First-principles data

According to r2SCAN-D4//ωB97X-D3(BJ), gaseous TiMeF (name: fluoro(methyl)titanium) (remark: not checked against measurements) has an IE_v of 7.41 eV, an adiabatic ionisation potential (AIP) of 7.21 eV, a vertical electron affinity of 0.59 eV, an electron affinity E(optimized neutral) − E(optimized anion) of 0.62 eV and an anion vertical detachment energy of 0.65 eV.

According to r2SCAN-D4//ωB97X-D3(BJ), gaseous WF (name: tungsten monofluoride) (remark: not checked against measurements; includes a large, rough spin-orbit shift) has an IE_v of 8.32 eV and an adiabatic ionisation potential (AIP) of 8.09 eV.

According to CCSD(T)//ωB97X-D3(BJ), gaseous CH2FO (name: fluoromethoxy radical) (remark: not checked against measurements) has an IE_v of 12.39 eV, an adiabatic ionization potential with rearrangement of the cation of 7.18 eV, a vertical electron affinity of 2.19 eV and an anion vertical detachment energy of 3.06 eV.

According to ωB97M-V//ωB97X-D3(BJ), gaseous Nb(NH2)3 (name: triamidoniobium) (remark: not checked against measurements) has an IE_v of 6.51 eV and an adiabatic ionisation potential (AIP) of 5.79 eV.

At the PBE0-D3(BJ)//ωB97X-D3(BJ) level, gaseous MoCp (name: (cyclopentadienyl)molybdenum) shows an IE_v of 6.13 eV and an adiabatic ionisation potential (AIP) of 5.79 eV.

At the ωB97M-V//ωB97X-D3(BJ) level, gaseous MoSCl4 (name: tetrachlorosulfidomolybdenum) (remark: not checked against measurements) shows an IE_v of 10.76 eV, a vertical electron affinity of 4.02 eV, an electron affinity E(optimized neutral) − E(optimized anion) of 4.29 eV and an anion vertical detachment energy of 4.41 eV.

According to PBE0-D3(BJ)//ωB97X-D3(BJ), gaseous CH2FCHF2 (name: 1,1,2-trifluoroethane) has an IE_v of 12.33 eV and an adiabatic ionisation potential (AIP) of 11.23 eV.

According to B2GP-PLYP-D3(BJ)//ωB97X-D3(BJ), gaseous In(SiH3) (name: (silyl)indium) (remark: not checked against measurements) has an IE_v of 7.39 eV, an adiabatic ionisation potential (AIP) of 7.08 eV, a vertical electron affinity of 0.60 eV, an electron affinity E(optimized neutral) − E(optimized anion) of 0.67 eV and an anion vertical detachment energy of 0.70 eV.

According to r2SCAN-D4//ωB97X-D3(BJ), gaseous Cu(CNMe) (name: (methyl isocyanide)copper) (remark: not checked against measurements) has an IE_v of 5.86 eV, an adiabatic ionisation potential (AIP) of 5.82 eV, an EA (adiabatic, anion made up of loosely associated fragments) of 0.59 eV and a VDE (fragmented anion, loosely held together) of 1.70 eV.

At the r2SCAN-D4//ωB97X-D3(BJ) level, gaseous GeH2(NMe2)2 (name: bis(dimethylamino)germane) (remark: not checked against measurements) shows an IE_v of 7.44 eV and an adiabatic ionisation potential (AIP) of 7.19 eV.

According to CCSD(T)//ωB97X-D3(BJ), gaseous HCOF (name: formyl fluoride) has an IE_v of 12.72 eV and an adiabatic ionisation potential (AIP) of 12.32 eV.

At the B2GP-PLYP-D3(BJ)//ωB97X-D3(BJ) level, gaseous AlH3(SMe2) (name: (dimethyl sulfide)trihydridoaluminium) (remark: not checked against measurements) shows an IE_v of 9.93 eV, an adiabatic ionisation potential (AIP) of 8.76 eV, an EA (adiabatic, anion made up of loosely associated fragments) of 0.42 eV and a VDE (fragmented anion, loosely held together) of 3.85 eV.

At the PBE0-D3(BJ)//ωB97X-D3(BJ) level, gaseous CrF (name: chromium monofluoride) (remark: not checked against measurements) shows an IE_v of 8.26 eV, an adiabatic ionisation potential (AIP) of 8.16 eV, a vertical electron affinity of 0.72 eV, an electron affinity E(optimized neutral) − E(optimized anion) of 0.73 eV and an anion vertical detachment energy of 0.77 eV.

At the ωB97M-V//ωB97X-D3(BJ) level, gaseous Zr(SiCl3)Cl3 (name: trichloro(trichlorosilyl)zirconium) (remark: not checked against measurements) shows an IE_v of 9.79 eV, an adiabatic ionization potential with rearrangement of the cation of 8.81 eV, a vertical electron affinity of 1.94 eV, an electron affinity E(optimized neutral) − E(optimized anion) of 2.48 eV and an anion vertical detachment energy of 2.88 eV.

According to ωB97M-V//ωB97X-D3(BJ), gaseous B(CF3) (name: (trifluoromethyl)boron) has an IE_v of 10.41 eV and an adiabatic ionisation potential (AIP) of 10.17 eV.

At the PBE0-D3(BJ)//ωB97X-D3(BJ) level, gaseous InMe2(OSiH3) (name: dimethyl(siloxo)indium) (remark: not checked against measurements) shows an IE_v of 9.31 eV, an adiabatic ionisation potential (AIP) of 8.63 eV, an electron affinity E(optimized neutral) − E(optimized anion) of 0.77 eV and an anion vertical detachment energy of 1.71 eV.